First-principles data

MgCuSn (F-43m), (111) surface
functional: r2SCAN meta-GGA
specific surface energy: 1.0 J/m^2

Al2Sr3Zn4 (201) surface (C2/m, monoclinic)
functional: DFT (PBEsol)
specific surface energy: 0.8 J/m^2

AgAl3As2Te2 (11-3) surface (Cm, monoclinic)
functional: r2SCAN meta-GGA
specific surface energy: 0.4 J/m^2

HgLi2SnTe4 (I-42m, tetragonal)
functional: r2SCAN+rVV10
bulk modulus: 29 GPa

In7GaP8 (F-43m)
functional: an optimally tuned hybrid with spin-orbit coupling
computed VBM–CBM gap: 1.4 eV

AgSc4Zn3 (R-3m, rhombohedral)
functional: r2SCAN meta-GGA
computed VBM–CBM gap: 0.0 eV

O6Sr3Te (P2_1/c, monoclinic)
functional: r2SCAN meta-GGA
modulus of rigidity: 54 GPa
tensile modulus: 140 GPa

Na2Se3U (C2/m, monoclinic)
functional: r2SCAN+U
formation energy from the elements: -1.5 eV/atom

Cu2ZnGeTe2S2 (Pmn21), (120) surface
functional: r2SCAN meta-GGA
specific surface energy: 0.2 J/m^2

AlGeTi (Cmcm, orthorhombic)
functional: r2SCAN meta-GGA
λep⟨(ħω)²⟩ with the r²SCAN functional: 225 meV²
Allen–Dynes logarithmic average frequency: 23.4 meV

zincblende AsGa (311) surface
functional: r2SCAN meta-GGA
specific surface energy: 0.9 J/m^2
measured: AsGa (F-43m): surface energy = 0.73 J/m² (single crystal, (110) face, indentation bend fracture)

BMoTi (150) surface (Cmcm, orthorhombic)
functional: r2SCAN meta-GGA
WF: 4.6 eV

Ag6CaGe2 (113) surface (P4/mmm, tetragonal)
functional: r2SCAN+rVV10
WF: 4.2 eV

In2SnSe (I-42d)
functional: r2SCAN+rVV10
remark: without scattering by electrons
κ_lat along the a axis at 300 K from the phonon Boltzmann equation in r2SCAN: 4.08 W/(m K)
lattice thermal conductivity along the b axis at 300 K (BTE, r2SCAN): 4.08 W/(m K)
lattice thermal conductivity κL in the c direction at 300 K from the phonon BTE with the r2SCAN functional: 3.71 W/(m K)
directionally averaged lattice thermal conductivity κl at 300 K for a monoisotopic composition (Peierls–Boltzmann equation, r2SCAN): 3.98 W/(m K)
LTC in the direction of easiest heat flow at 300 K from the phonon Boltzmann equation at the r2SCAN level: 4.08 W/(m K)

CoCuSc2Sn2 (P3m1, trigonal)
functional: r2SCAN+rVV10
V/N: 19 Å³/atom

Cu(IO3)2 (P21)
functional: r2SCAN+U
formation energy from the elements: -0.5 eV/atom
measured: Cu(IO3)2 (phase not stated): formation enthalpy = -389.5 kJ/mol (298 K)

ordered Mg0.25Cd0.75S (Pmn2_1, orthorhombic)
functional: MPB, on r2SCAN+rVV10 with the gap of HSE06
smallest centre-to-centre separation of a waveguide pair at λ = 1550 nm: 2030 nm

CoGeHf (Pnma, orthorhombic)
functional: r2SCAN, for the best-conducting or the mean polarisation
remark: above a zero of ε1 at 0.38 eV that is too damped to count
lowest plasmon energy (best-conducting or mean polarization): 19.73 eV

CaMgZnAs2 (P3m1), temperature: 300
functional: Boltzmann equation in r2SCAN+rVV10
isotropically averaged lattice contribution to the thermal conductivity at 300 K (vdW-corrected r2SCAN): 4.81 W/(m K)
lattice thermal conductivity along the least conductive direction at 300 K (BTE, r2SCAN): 3.74 W/(m K)
max-to-min anisotropy ratio of the phonon thermal conductivity at 300 K from r²SCAN BTE calculations: 1.43
average phonon linewidth-to-frequency ratio at 300 K from the Boltzmann transport equation with r2SCAN: 1.17 %
off-diagonal share of the lattice thermal conductivity at 300 K from r2SCAN Boltzmann transport: 2.10 %

AgAl2CuO4 (P-6m2, hexagonal)
functional: r2SCAN meta-GGA
bulk modulus: 181 GPa

O5ScTi2 (C2/c, monoclinic)
functional: DFT (PBEsol)
volumetric mass density: 4.19 g cm⁻³
formation energy with respect to competing phases: 27 meV per atom
DOS at the Fermi level: 0.37 per eV per atom

tetragonal Cu2S
functional: r2SCAN meta-GGA
LTC in the direction of easiest heat flow at 300 K from the phonon Boltzmann equation at the r2SCAN level: 1.19 W/(m K)

AgCd2GaS4 (Pmn2_1, orthorhombic)
functional: r2SCAN+rVV10
modulus of rigidity: 18 GPa
tensile modulus: 48 GPa

SrMg2P2 (P-3m1)
functional: G0W0 from r2SCAN (with r2SCAN's spin-orbit coupling added)
computed direct bandgap Eg,dir (G0W0 with SOC): 3.41 eV
computed offset of the smallest direct gap above the band gap in G0W0 with SOC: 0.85 eV

Cd7Li5 (C2/m, monoclinic)
functional: r2SCAN meta-GGA
magnetization M: 0.0 μ_B/atom

melilite-type Ba2MnO7Si2
functional: r2SCAN+U
volumetric mass density: 4.40 g cm⁻³
formation energy with respect to competing phases: -25 meV per atom

Ba3ZnTiWO9 (P3m1)
functional: r2SCANh
magnetization M: 0.0 μ_B/atom

Cu2Se2SiTe2Zn (C2, monoclinic)
functional: HSE06 hybrid DFT
computed VBM–CBM gap: 1.4 eV

As2Pd4Y (201) surface (P4_2/mnm, tetragonal)
functional: r2SCAN meta-GGA
specific surface energy: 1.2 J/m^2

Hf5K4O12 (P-3m1, trigonal)
functional: r2SCAN meta-GGA
bulk modulus: 147 GPa

N3Sc2Zr (131) surface (C2/m, monoclinic)
functional: r2SCAN meta-GGA
specific surface energy: 1.5 J/m^2

ordered CaTe0.5Se0.5 (R3m, rhombohedral), temperature: 300, grain: 20
functional: DFT (PBEsol)
lattice thermal conductivity κl parallel to c at T = 300 K from Boltzmann transport calculations with the PBEsol functional: 1.15 W/(m K)